crystal; symmetry; system; theory; remark; result
ZnBiI; Cmcm; -1.6% uniaxial strain along [001]; rVV10; -; "strain energy per atom 0.952 meV/atom; longitudinal stress in uniaxial tension (+) or compression (−) -0.521 GPa"
Ga6AuLa; P4/mmm, tetragonal; -1% (100) biaxial strain; PET-OMat-S (machine-learned potential); -; "strain energy per atom 1.111 meV/atom; average in-plane stress (σ_xx + σ_yy)/2 (tensile > 0) -0.897 GPa"
In3Al2N2P3; R3m; +2.4% uniaxial strain along [1-100]; TM; -; "strain energy per atom 3.275 meV/atom; longitudinal stress in uniaxial tension (+) or compression (−) 2.541 GPa"
BiAgLi2Br6; R3, rhombohedral; +1% (0001) biaxial strain; r2SCAN; -; "strain energy per atom 0.702 meV/atom; average in-plane stress (σ_xx + σ_yy)/2 (tensile > 0) 0.403 GPa"
ZnCdMgO3; P3m1, trigonal; (0001)-plane biaxial strain: -1.5%, cell clamped out of plane; PET-MAD-S 1.6 (machine-learned potential); -; "strain energy per atom 4.942 meV/atom; average in-plane stress (σ_xx + σ_yy)/2 (tensile > 0) -4.134 GPa"
ordered Sc0.25Ga0.5Al0.25N; P3m1, trigonal; -4.5% (0001) biaxial strain; PBEsol; -; "strain energy per atom 58.95 meV/atom; average in-plane stress (σ_xx + σ_yy)/2 (tensile > 0) -18.61 GPa"
Zr2S; P63/mmc; +1.5% uniaxial strain along [0001]; PET-OMAD-S (machine-learned potential); -; "strain energy per atom 2.059 meV/atom; longitudinal stress in uniaxial tension (+) or compression (−) 2.275 GPa"
MoSrF6; P312, trigonal; +1.6% (11-20) biaxial strain; r2SCAN; doubtful: the cells may differ in a second way, such as a distortion that only some of them made, so their differences needn't come from the stated change; "strain energy per atom -0.831 meV/atom; average in-plane stress (σ_xx + σ_yy)/2 (tensile > 0) 0.682 GPa"
In3Zr; I4/mmm, tetragonal; (001)-plane biaxial strain: +2.4%, cell clamped out of plane; PET-MAD-S 1.6 (machine-learned potential); -; "strain energy per atom 14.85 meV/atom; average in-plane stress (σ_xx + σ_yy)/2 (tensile > 0) 4.261 GPa"
NbGaO4; C2/m, monoclinic; +4.5% (010) biaxial strain; PET-MAD-S 1.6 (machine-learned potential); -; "strain energy per atom 37.09 meV/atom; average in-plane stress (σ_xx + σ_yy)/2 (tensile > 0) 9.153 GPa"
RhYTe; F-43m, cubic; -0.8% (111) biaxial strain; LDA; -; "strain energy per atom 1.854 meV/atom; average in-plane stress (σ_xx + σ_yy)/2 (tensile > 0) -1.557 GPa"
CdAs2; I4_122, tetragonal; uniaxial [110] strain of -1.5%; LDA; -; "strain energy per atom 1.130 meV/atom; longitudinal stress in uniaxial tension (+) or compression (−) -0.995 GPa"
Ga3AlCaO7; P1, triclinic; uniaxial [010] strain of -1%; PBEsol; -; "strain energy per atom 0.282 meV/atom; longitudinal stress in uniaxial tension (+) or compression (−) -0.686 GPa"
B2AsN; P-4m2, tetragonal; (001)-plane biaxial strain: +1.5%, cell clamped out of plane; MACE-MPA-0 (machine-learned potential); doubtful: it relaxed to a cell whose proportions differ from the given one's by over 8%; "strain energy per atom 5.405 meV/atom; average in-plane stress (σ_xx + σ_yy)/2 (tensile > 0) 5.892 GPa"
B2PAs; Pmc2_1, orthorhombic; +2.4% (001) biaxial strain; GFN1-xTB (tight binding); -; "strain energy per atom 17.71 meV/atom; average in-plane stress (σ_xx + σ_yy)/2 (tensile > 0) 8.967 GPa"
NiCo3AgNb; R3m, rhombohedral; +1.5% (0001) biaxial strain; CHGNet 0.3.0 (machine-learned potential); -; "strain energy per atom 4.386 meV/atom; average in-plane stress (σ_xx + σ_yy)/2 (tensile > 0) 3.277 GPa"
Sc3CoIn2; P4/mmm; +2.4% biaxial strain in the (110) plane; LDA; doubtful; strain energy per atom 10.00 meV/atom
AlBN2; R3m, rhombohedral; (0001)-plane biaxial strain: +3%, cell clamped out of plane; r2SCAN; -; "strain energy per atom 26.24 meV/atom; average in-plane stress (σ_xx + σ_yy)/2 (tensile > 0) 16.48 GPa"
CuSrO6I; P312, trigonal; uniaxial [1-100] strain of +1.5%; HSE06; doubtful: two programs disagree under PBEsol; "strain energy per atom 1.454 meV/atom; longitudinal stress in uniaxial tension (+) or compression (−) 2.311 GPa"
ordered Hf0.5Zr0.5S2; P2/m, monoclinic; uniaxial [010] strain of -3%; r2SCAN+D3(BJ); -; "strain energy per atom 9.492 meV/atom; longitudinal stress in uniaxial tension (+) or compression (−) -4.540 GPa"
ZnSiN2; I-42d, tetragonal; -1% (110) biaxial strain; r2SCAN; -; "strain energy per atom 2.927 meV/atom; average in-plane stress (σ_xx + σ_yy)/2 (tensile > 0) -4.629 GPa"
GeSi3; R3m; -1.6% biaxial strain in the (0001) plane; vdW-DF3-opt1; -; "strain energy per atom 6.993 meV/atom; average in-plane stress (σ_xx + σ_yy)/2 (tensile > 0) -3.451 GPa"
CaMgO2; R-3m, rhombohedral; -2.4% (0001) biaxial strain; rigid-ion Morse (force field); -; "strain energy per atom 10.45 meV/atom; average in-plane stress (σ_xx + σ_yy)/2 (tensile > 0) -6.249 GPa"
YScInN3; I4mm; -0.8% biaxial strain in the (001) plane; PET-OMat-S (machine-learned potential); -; "strain energy per atom 1.270 meV/atom; average in-plane stress (σ_xx + σ_yy)/2 (tensile > 0) -1.959 GPa"